an isolated pair of neutral Ni and Kr atoms (lowest electronic state found) was studied in scalar-relativistic r2SCAN, where its E(HOMO) at a distance of 0.6 Å equals -2.83 eV, its E(HOMO) at a distance of 0.7 Å equals -2.58 eV, its E(HOMO) at a distance of 0.8 Å equals -4.23 eV, its E(HOMO) at a distance of 0.9 Å equals -5.57 eV, its E(HOMO) at a distance of 1 Å equals -6.50 eV and its E(HOMO) at a distance of 1.1 Å equals -6.50 eV.
an isolated neutral Na–Ge atom pair (most stable electronic state found) was studied in scalar-relativistic r2SCAN, where its E(HOMO) at a distance of 1.6 Å equals -3.93 eV, its E(HOMO) at a distance of 1.8 Å equals -4.03 eV, its E(HOMO) at a distance of 2 Å equals -4.16 eV, its E(HOMO) at a distance of 2.2 Å equals -4.01 eV and its E(HOMO) at a distance of 2.4 Å equals -3.82 eV.
an isolated neutral Rb–Re atom pair (most stable electronic state found) was studied in scalar-relativistic r2SCAN, where its E(HOMO) at a distance of 0.8 Å equals -5.68 eV, its E(HOMO) at a distance of 0.9 Å equals -5.50 eV, its E(HOMO) at a distance of 1 Å equals -4.85 eV, its E(HOMO) at a distance of 1.1 Å equals -5.06 eV, its E(HOMO) at a distance of 1.2 Å equals -4.90 eV and its E(HOMO) at a distance of 1.3 Å equals -4.41 eV.
an isolated pair of neutral Ir and Tl atoms (lowest electronic state found) was studied in scalar-relativistic r2SCAN, where its E(HOMO) at a distance of 1.6 Å equals -4.94 eV, its E(HOMO) at a distance of 1.8 Å equals -4.87 eV, its E(HOMO) at a distance of 2 Å equals -4.80 eV, its E(HOMO) at a distance of 2.2 Å equals -4.70 eV and its E(HOMO) at a distance of 2.4 Å equals -4.87 eV.
Within scalar-relativistic r2SCAN, an isolated neutral Cl–Ga atom pair (most stable electronic state found) is found to have an E(HOMO) at a distance of 0.2 Å of -4.08 eV, an E(HOMO) at a distance of 0.25 Å of -2.85 eV, an E(HOMO) at a distance of 0.3 Å of -4.20 eV, an E(HOMO) at a distance of 0.35 Å of -3.85 eV, an E(HOMO) at a distance of 0.4 Å of -3.64 eV and an E(HOMO) at a distance of 0.45 Å of -3.83 eV.
Within scalar-relativistic r2SCAN, an isolated neutral Mg–Al atom pair (most stable electronic state found) is found to have an E(HOMO) at a distance of 0.1 Å of -2.48 eV, an E(HOMO) at a distance of 0.125 Å of -2.63 eV, an E(HOMO) at a distance of 0.15 Å of -2.89 eV, an E(HOMO) at a distance of 0.2 Å of -3.55 eV, an E(HOMO) at a distance of 0.25 Å of -4.22 eV and an E(HOMO) at a distance of 0.3 Å of -4.80 eV.
an isolated pair of neutral Mo and Sn atoms (lowest electronic state found) was studied in scalar-relativistic r2SCAN, where its E(HOMO) at a distance of 1.4 Å equals -4.04 eV, its E(HOMO) at a distance of 1.5 Å equals -3.67 eV, its E(HOMO) at a distance of 1.6 Å equals -4.00 eV, its E(HOMO) at a distance of 1.8 Å equals -4.48 eV, its E(HOMO) at a distance of 2 Å equals -4.76 eV and its E(HOMO) at a distance of 2.2 Å equals -4.59 eV.
Within scalar-relativistic r2SCAN, an isolated neutral Si–Mn atom pair (most stable electronic state found) is found to have an E(HOMO) at a distance of 1 Å of -3.47 eV, an E(HOMO) at a distance of 1.1 Å of -3.44 eV, an E(HOMO) at a distance of 1.2 Å of -3.24 eV, an E(HOMO) at a distance of 1.3 Å of -3.81 eV, an E(HOMO) at a distance of 1.4 Å of -3.78 eV and an E(HOMO) at a distance of 1.5 Å of -4.05 eV.
Within scalar-relativistic r2SCAN, an isolated neutral O–As atom pair (most stable electronic state found) is found to have an E(HOMO) at a distance of 0.15 Å of -3.13 eV, an E(HOMO) at a distance of 0.2 Å of -3.05 eV, an E(HOMO) at a distance of 0.25 Å of -2.31 eV, an E(HOMO) at a distance of 0.3 Å of -2.17 eV, an E(HOMO) at a distance of 0.35 Å of -2.49 eV and an E(HOMO) at a distance of 0.4 Å of -3.09 eV.
an isolated pair of neutral Ti and Hg atoms (lowest electronic state found) was studied in scalar-relativistic r2SCAN, where its E(HOMO) at a distance of 1.3 Å equals -3.68 eV, its E(HOMO) at a distance of 1.4 Å equals -3.53 eV, its E(HOMO) at a distance of 1.5 Å equals -4.13 eV, its E(HOMO) at a distance of 1.6 Å equals -3.94 eV, its E(HOMO) at a distance of 1.8 Å equals -3.79 eV and its E(HOMO) at a distance of 2 Å equals -3.74 eV.
Within scalar-relativistic r2SCAN, an isolated neutral K–Sr atom pair (most stable electronic state found) is found to have an E(HOMO) at a distance of 0.25 Å of -3.15 eV, an E(HOMO) at a distance of 0.3 Å of -3.04 eV, an E(HOMO) at a distance of 0.35 Å of -2.82 eV, an E(HOMO) at a distance of 0.4 Å of -2.92 eV, an E(HOMO) at a distance of 0.45 Å of -2.70 eV and an E(HOMO) at a distance of 0.5 Å of -2.68 eV.
Within scalar-relativistic r2SCAN, an isolated neutral Mn–Br atom pair (most stable electronic state found) is found to have an E(HOMO) at a distance of 1.2 Å of -5.02 eV, an E(HOMO) at a distance of 1.3 Å of -4.93 eV, an E(HOMO) at a distance of 1.4 Å of -4.71 eV, an E(HOMO) at a distance of 1.5 Å of -4.50 eV, an E(HOMO) at a distance of 1.6 Å of -4.35 eV and an E(HOMO) at a distance of 1.8 Å of -4.24 eV.
Within scalar-relativistic r2SCAN, an isolated neutral Li–C atom pair (most stable electronic state found) is found to have an E(HOMO) at a distance of 0.05 Å of -10.74 eV, an E(HOMO) at a distance of 0.07 Å of -10.53 eV, an E(HOMO) at a distance of 0.1 Å of -10.06 eV, an E(HOMO) at a distance of 0.125 Å of -9.67 eV, an E(HOMO) at a distance of 0.15 Å of -9.35 eV and an E(HOMO) at a distance of 0.2 Å of -8.99 eV.
Within scalar-relativistic r2SCAN, an isolated neutral Mn–Nb atom pair (most stable electronic state found) is found to have an E(HOMO) at a distance of 0.25 Å of -5.62 eV, an E(HOMO) at a distance of 0.3 Å of -5.68 eV, an E(HOMO) at a distance of 0.35 Å of -5.43 eV, an E(HOMO) at a distance of 0.4 Å of -5.91 eV, an E(HOMO) at a distance of 0.45 Å of -4.68 eV and an E(HOMO) at a distance of 0.5 Å of -3.65 eV.
an isolated neutral Si–Ag atom pair (most stable electronic state found) was studied in scalar-relativistic r2SCAN, where its E(HOMO) at a distance of 1.8 Å equals -4.59 eV, its E(HOMO) at a distance of 2 Å equals -4.56 eV and its E(HOMO) at a distance of 2.2 Å equals -4.57 eV.
Within scalar-relativistic r2SCAN, an isolated pair of neutral Na and Sn atoms (lowest electronic state found) is found to have an E(HOMO) at a distance of 0.25 Å of -1.46 eV, an E(HOMO) at a distance of 0.3 Å of -3.85 eV, an E(HOMO) at a distance of 0.35 Å of -6.04 eV, an E(HOMO) at a distance of 0.4 Å of -6.37 eV, an E(HOMO) at a distance of 0.45 Å of -5.83 eV and an E(HOMO) at a distance of 0.5 Å of -5.29 eV.
Within scalar-relativistic r2SCAN, an isolated neutral He–Cs atom pair (most stable electronic state found) is found to have an E(HOMO) at a distance of 0.1 Å of -3.01 eV, an E(HOMO) at a distance of 0.125 Å of -2.88 eV, an E(HOMO) at a distance of 0.15 Å of -2.19 eV, an E(HOMO) at a distance of 0.2 Å of -2.40 eV, an E(HOMO) at a distance of 0.25 Å of -2.39 eV and an E(HOMO) at a distance of 0.3 Å of -2.41 eV.
an isolated neutral Na–Fe atom pair (most stable electronic state found) was studied in scalar-relativistic r2SCAN, where its E(HOMO) at a distance of 0.15 Å equals -6.93 eV, its E(HOMO) at a distance of 0.2 Å equals -6.85 eV, its E(HOMO) at a distance of 0.25 Å equals -7.00 eV, its E(HOMO) at a distance of 0.3 Å equals -6.35 eV, its E(HOMO) at a distance of 0.35 Å equals -5.03 eV and its E(HOMO) at a distance of 0.4 Å equals -5.41 eV.
an isolated pair of neutral B and Cr atoms (lowest electronic state found) was studied in scalar-relativistic r2SCAN, where its E(HOMO) at a distance of 0.1 Å equals -2.51 eV, its E(HOMO) at a distance of 0.125 Å equals -4.85 eV, its E(HOMO) at a distance of 0.15 Å equals -4.90 eV, its E(HOMO) at a distance of 0.2 Å equals -4.96 eV, its E(HOMO) at a distance of 0.25 Å equals -4.98 eV and its E(HOMO) at a distance of 0.3 Å equals -4.62 eV.
Within scalar-relativistic r2SCAN, an isolated neutral P–Ru atom pair (most stable electronic state found) is found to have an E(HOMO) at a distance of 1.1 Å of -3.25 eV, an E(HOMO) at a distance of 1.2 Å of -3.69 eV, an E(HOMO) at a distance of 1.3 Å of -4.02 eV, an E(HOMO) at a distance of 1.4 Å of -4.06 eV, an E(HOMO) at a distance of 1.5 Å of -3.91 eV and an E(HOMO) at a distance of 1.6 Å of -3.85 eV.
an isolated neutral Cu–Hg atom pair (most stable electronic state found) was studied in scalar-relativistic r2SCAN, where its E(HOMO) at a distance of 1.4 Å equals -3.75 eV, its E(HOMO) at a distance of 1.5 Å equals -3.89 eV, its E(HOMO) at a distance of 1.6 Å equals -4.02 eV, its E(HOMO) at a distance of 1.8 Å equals -4.23 eV, its E(HOMO) at a distance of 2 Å equals -4.39 eV and its E(HOMO) at a distance of 2.2 Å equals -4.51 eV.
Within scalar-relativistic r2SCAN, an isolated neutral Co–Xe atom pair (most stable electronic state found) is found to have an E(HOMO) at a distance of 1.3 Å of -5.03 eV, an E(HOMO) at a distance of 1.4 Å of -5.13 eV, an E(HOMO) at a distance of 1.5 Å of -4.73 eV, an E(HOMO) at a distance of 1.6 Å of -4.41 eV, an E(HOMO) at a distance of 1.8 Å of -3.99 eV and an E(HOMO) at a distance of 2 Å of -3.91 eV.
an isolated neutral As–La atom pair (most stable electronic state found) was studied in scalar-relativistic r2SCAN, where its E(HOMO) at a distance of 0.7 Å equals -3.38 eV, its E(HOMO) at a distance of 0.8 Å equals -2.90 eV, its E(HOMO) at a distance of 0.9 Å equals -3.14 eV, its E(HOMO) at a distance of 1 Å equals -3.02 eV, its E(HOMO) at a distance of 1.1 Å equals -2.58 eV and its E(HOMO) at a distance of 1.2 Å equals -2.22 eV.
Within scalar-relativistic r2SCAN, an isolated pair of neutral Ni and Ag atoms (lowest electronic state found) is found to have an E(HOMO) at a distance of 2.2 Å of -3.81 eV.